{"formula": "conversion of adsorbed CH3C(O)CHC(CH2)O and adsorbed oxygen into adsorbed CH2C(O)CHC(CH2)O and adsorbed OH on Ru(10-11)", "xc": "harmonic transition-state theory on RPBE//rev-vdW-DF2", "log10 of the forward rate constant in s⁻¹ at 200 °C, per site at unit coverages": 0.7, "log10 of the forward rate constant in s⁻¹ at 300 °C, per site at unit coverages": 2.8, "log10 of the forward rate constant in s⁻¹ at 400 °C, per site at unit coverages": 4.3, "common logarithm of the rate constant of the back reaction in s⁻¹ per site, at 300 °C and unit coverages": 5.6}
{"formula": "reaction NiCp(NO)* + O* → Ni(cyclo[CCHCHCHCH])(NO)* + OH* on Ni(111)", "xc": "harmonic transition-state theory on r2SCAN+rVV10//rev-vdW-DF2", "remark": "the same calculation in rev-vdW-DF2 missed its lab check on barriers", "log10 of the forward rate constant in s⁻¹ at 200 °C, per site at unit coverages": 3.0, "log10 of the forward rate constant in s⁻¹ at 300 °C, per site at unit coverages": 4.6, "log10 of the forward rate constant in s⁻¹ at 400 °C, per site at unit coverages": 5.8}
{"formula": "CH3N(CH)NH2(a) → CH3NCH(a) + NH2(a) on the rhodium (111) surface", "xc": "harmonic transition-state theory on RPBE//rev-vdW-DF2", "log10 of the forward rate coefficient in s⁻¹ at 200 °C": 11.6, "log10 of the forward rate coefficient in s⁻¹ at 300 °C": 12.0, "log10 of the forward rate coefficient in s⁻¹ at 400 °C": 12.2, "common logarithm of the rate constant of the back reaction in s⁻¹ per site, at 300 °C and unit coverages": -1.1}
{"formula": "the reaction Ni(dmap)* → Ni* + dmap* on Ni/Si-terminated NiSi(111)", "case": "dmap: 1-dimethylamino-2-propoxide", "xc": "harmonic transition-state theory on RPBE//rev-vdW-DF2", "log10 of the forward rate coefficient in s⁻¹ at 200 °C": 1.5, "log10 of the forward rate coefficient in s⁻¹ at 300 °C": 3.6, "log10 of the forward rate coefficient in s⁻¹ at 400 °C": 5.0, "common logarithm of the rate constant of the back reaction in s⁻¹ per site, at 300 °C and unit coverages": 7.5}
{"formula": "loss of one H atom from adsorbed NH2N to the Mo(111) surface, leaving NHN* and H*", "xc": "harmonic transition-state theory on optB88-vdW//rev-vdW-DF2", "remark": "the same calculation in rev-vdW-DF2 missed its lab check on barriers", "log10 of the forward rate coefficient in s⁻¹ at 200 °C": 6.4, "log10 of the forward rate coefficient in s⁻¹ at 300 °C": 7.6, "log10 of the forward rate coefficient in s⁻¹ at 400 °C": 8.5, "common logarithm of the rate constant of the back reaction in s⁻¹ per site, at 300 °C and unit coverages": 2.7}
{"formula": "elementary step *Al(N(CH3)2)2F → *Al(N(CH3)2)F + *N(CH3)2 over the Al-terminated Al3Ti (110) facet", "xc": "harmonic transition-state theory on optB88-vdW//rev-vdW-DF2", "remark": "the same calculation in rev-vdW-DF2 missed its lab check on barriers", "log10 of the forward rate coefficient in s⁻¹ at 200 °C": 3.9, "log10 of the forward rate coefficient in s⁻¹ at 300 °C": 5.6, "log10 of the forward rate coefficient in s⁻¹ at 400 °C": 6.7, "common logarithm of the rate constant of the back reaction in s⁻¹ per site, at 300 °C and unit coverages": 6.1, "log10 of the reaction probability per gas-surface collision at 300 °C": 0.0}
{"formula": "reaction Zn(C2H5)(dmap)* → Zn(dmap)* + C2H5* on Cu(111)", "case": "dmap: 1-dimethylamino-2-propoxide", "xc": "harmonic transition-state theory on RPBE//rev-vdW-DF2", "remark": "the reactant is unbound in this method, so this means little", "log10 of the forward rate coefficient in s⁻¹ at 200 °C": 5.7, "log10 of the forward rate coefficient in s⁻¹ at 300 °C": 6.8, "log10 of the forward rate coefficient in s⁻¹ at 400 °C": 7.6}
{"formula": "the reaction SiH2CH3* → CH3* + SiH2* on Si-terminated TaSi2(10-12)", "xc": "harmonic transition-state theory on optB88-vdW//rev-vdW-DF2", "remark": "the same calculation in rev-vdW-DF2 missed its lab check on barriers", "log10 of the forward rate coefficient in s⁻¹ at 200 °C": 2.9, "log10 of the forward rate coefficient in s⁻¹ at 300 °C": 4.7, "log10 of the forward rate coefficient in s⁻¹ at 400 °C": 6.0, "common logarithm of the rate constant of the back reaction in s⁻¹ per site, at 300 °C and unit coverages": 4.8}